Simulation summary

compound, space group, system, functional, remark, result
cubic perovskite YAlO3, Pm-3m, -, rSCAN, -, hole eff. mass (directional harmonic avg.) 0.749 m_e
beta-Sn3N4, P63/m, -, DFT (LDA), doubtful: the gap is so narrow that the bands may be inverted, hole eff. mass (directional harmonic avg.) 2.286 m_e
ordered GeS0.25Se0.5Te0.25, Cm, -, GLLB-SC, -, hole eff. mass (directional harmonic avg.) 0.476 m_e
Cs2MoTlF6, Fm-3m, -, DFT (PBE), doubtful, hole eff. mass (directional harmonic avg.) 8.637 m_e
Ag2PbGeTe4, Ama2, -, DFT (r2SCAN), doubtful, hole eff. mass (directional harmonic avg.) 0.318 m_e
ordered Cd0.875Zn0.125Se, P3m1, -, DFT (PBEsol), -, hole eff. mass (directional harmonic avg.) 0.168 m_e
TiSnS2Se2, P3m1, -, r²SCAN+rVV10, doubtful: the gap is so narrow that the bands may be inverted, hole eff. mass (directional harmonic avg.) 0.203 m_e
AlBN2, P3m1, "-3% strain along the [11-20] axis, no transverse cell relaxation", PBEsol+D3(BJ), -, hole eff. mass (directional harmonic avg.) 0.870 m_e; elastic strain energy 11.18 meV per atom; σ_uniaxial (tensile > 0) -15.20 GPa